interface model 2 of SiO₂ on Si(111), Si dangling bond (backed by three Si, a centre of the Pb family) near the interface, 1.6 Å from interface 1 on the Si side by HSE06 (remark: one site in one model; this method missed its lab check) -> isotropic Si-29 hyperfine coupling constant of the atom with the largest spin density, charge state 0 -277.1 MHz
an O vacancy with added F near the interface of Si4O5N2 on Si(001), 0.3 Å into the amorphous Si4O5N2 from interface 1 by HSE06 (remark: one site in one model; this method missed its lab check) -> isotropic Si-29 hyperfine coupling constant of the atom with the largest spin density, charge state 0 -277.1 MHz
interstitial hydrogen close to the interface of SiO₂ with the (11̄00) face of 4H-SiC, 0.1 Å into the 4H-SiC from interface 1, bonded to 1 O at charge +1, bonded to 1 O at charge -1 by HSE06 (remark: one site in one model; this method missed its lab check) -> isotropic Si-29 hyperfine coupling constant of the atom with the largest spin density, charge state 0 -1158.0 MHz